First-principles data

crystal & system & theory & Cl–Si bond distance in the adsorbate [Å] & intramolecular Si–Si bond length of the adsorbed species [Å] \\
\hline
Si2Cl6 on the Ni/Si-terminated (111) surface of NiSi at an initial CH2CHCH2 coverage of 1.7 nm⁻² & slab area 1.16 × 10⁻¹⁴ cm² per cell & rev-vdW-DF2 & 2.05 & 2.37 \\